Simulation summary

When Cs2PtF6 (P-3m1) is calculated with r²SCAN, the frequency of the highest polar LO mode is 593 cm^-1.
We ran r²SCAN on Cd2OS (No. 36) (at 300 K) and found that its median mean free path Λ of thermal energy carriers is 18 nm, its thermal-conductivity-weighted median phonon group velocity is 1.8 km/s and its median relaxation time of heat-carrying phonons is 9.3 ps.
We ran r²SCAN on BeSiP2 (I-42d) (at 600 K) and found that its phonon thermal conductivity in the a direction inside one 100 nm grain is 20 W m-1 K-1, its b-axis κph within one 100 nm crystallite is 20 W m-1 K-1 and its intragranular κ_lat along the c axis (grain size 100 nm) is 19 W m-1 K-1.
When Ruddlesden-Popper SrLa2Al2O7 (No. 139) is calculated with r²SCAN, the root-mean-square displacement of strontium along the c axis at 298 K is 0.078 Å, the root-mean-square displacement of strontium perpendicular to the c axis at 298 K is 0.071 Å, the root-mean-square displacement of lanthanum along the c axis at 298 K is 0.057 Å, the root-mean-square displacement of lanthanum perpendicular to the c axis at 298 K is 0.063 Å, the root-mean-square displacement of aluminum along the c axis at 298 K is 0.076 Å and the root-mean-square displacement of aluminum perpendicular to the c axis at 298 K is 0.055 Å.